Simulation summary

Compound & Space group & System & Theory & Result \\
\hline
MgTa2S4 & Imm2 & at 8 GPa & HSE06 hybrid DFT & lattice constant a 3.255 Å; lattice constant b 13.01 Å; lattice constant c 5.585 Å; density 7.225 g/cm³; mean distance to the nearest neighbour 2.435 Å; shortest distance from Mg to its first shell of neighbours 2.488 Å \\
Cs2LiVI6 & P-3m1 & - & r2SCAN meta-GGA & lattice constant a 8.188 Å; lattice constant c 6.924 Å; density 4.482 g/cm³; mean distance to the nearest neighbour 3.070 Å; shortest distance from Cs to its first shell of neighbours 4.095 Å; longest distance from Cs to its first shell of neighbours 4.387 Å \\
Ge₄HfMn₃Zr & Fmm2 & - & DFT (PBEsol) & lattice constant a 5.077 Å; lattice constant b 8.814 Å; lattice constant c 11.99 Å; density 8.979 g/cm³; mean distance to the nearest neighbour 2.522 Å \\
TaRhNi4 & F-43m & -2% biaxial strain in the (111) plane & r2SCAN meta-GGA & lattice constant a 6.537 Å; density 12.34 g/cm³; mean distance to the nearest neighbour 2.416 Å; shortest distance from Ta to its first shell of neighbours 2.679 Å; longest distance from Ta to its first shell of neighbours 2.918 Å; strain normal to the (111) plane 1.696 % \\
BaCaPb & Pnma & biaxial ε_∥ = -1%, (100) plane & r2SCAN meta-GGA & lattice constant a 9.008 Å; lattice constant b 5.303 Å; lattice constant c 9.645 Å; density 5.545 g/cm³; mean distance to the nearest neighbour 3.374 Å; shortest distance from Ca to its first shell of neighbours 3.254 Å \\
PdGeSe4 & P2/m & +2% biaxial strain in the (100) plane & r2SCAN+D3(BJ) & lattice constant a 6.113 Å; lattice constant b 3.699 Å; lattice constant c 6.384 Å; density 6.034 g/cm³; mean distance to the nearest neighbour 2.525 Å; shortest distance from Ge to its first shell of neighbours 2.534 Å \\
ordered Ta₂Se₀.₂₅S₀.₇₅ & I4mm & - & r2SCAN+D3(BJ) & lattice constant a 4.697 Å; lattice constant c 18.86 Å; density 12.95 g/cm³; mean distance to the nearest neighbour 2.601 Å; shortest distance from Se to its first shell of neighbours 2.648 Å; longest distance from Se to its first shell of neighbours 3.329 Å \\
CdHg₂S₂Se & Cmc2₁ & external pressure of 3 GPa & HSE06 hybrid DFT & lattice constant a 12.53 Å; lattice constant b 7.232 Å; lattice constant c 6.826 Å; density 7.053 g/cm³; mean distance to the nearest neighbour 2.535 Å; shortest distance from Se to its first shell of neighbours 2.618 Å \\